Calculations on the band of the bend of OH bonded to Hf and Si (mixed with the Si-O stretch of OH bonded to Si; one mode per cell) at the reacting site before the step O-Hf(OMe)3* + H2S → O-Hf(OMe)2(SH)* + MeOH (earlier: Hf(OMe)4 monomer binds at O-H and loses OMe as MeOH) on low-cristobalite SiO₂(101) (single-silanol coverage: 4.9 nm⁻²) (in-plane cell area of 1.6 nm²) with r²SCAN+rVV10 (remark: such values missed their lab check in r2SCAN+rVV10) yield a ν̃_harm of 969 cm^-1.
With HSE06 ΔSCF on r²SCAN+rVV10 geometries, we obtain for a surface Hf atom (bonded to 6 O, and to O of the adsorbate; 1.1 Å below the adsorbate-free surface's top heavy atom) beside intact adsorbed iPrOH on hydroxylated monoclinic HfO2(001), with 7.6 bridging OH per nm² (coverage 0.95 per nm²) (remark: its lab check passed, but had no case like this; less sure for a transition metal in a compound) a Hf 4f7/2 relative binding energy (substrate line set to zero) of 0.05 eV.
Calculations on aluminum replacing zirconium adjacent to nitrogen replacing oxygen in monoclinic ZrO₂ (charge +3, spin 1/2, on the O site with 3 Zr at a mean 2.09 Å, about C1 symmetry, nucleus: Zr with 7 O at 2.07 to 2.31 Å, 3.23 Å from the atom with the most spin) with DD-PBE0 on HSE06 geometries (remark: the isotropic part lacks core polarization) yield a b(⁹¹Zr) (axial hf coupling, A∥ = a + 2b) of -3.20 MHz.